ωB97X-D3(BJ) predicts that gaseous As(NH2)(NHtBu)2 (name: aminobis(tert-butylamino)arsine) has a As-N distance (center to ligand) of 1.849 Å, a smallest N-As-N angle of 94 degrees and a largest N-As-N angle of 99 degrees.